DFT results

PbSnS2 (R-3m), (10-10) surface, 8.3 Å film | HSE06@PBE | ionization energy 4.79 eV
tetragonal LiCuS (P42/mmc), (101) surface, film 6.4 angstroms in thickness | DFT (PBEsol) | ionization energy 3.54 eV
Al2PAs (R3m), (11-20) surface, 3.9 Å film | DFT (r2SCAN) | ionization energy 6.09 eV
antimony nitride, freestanding sheet | DFT (PBE) | ionization energy 4.86 eV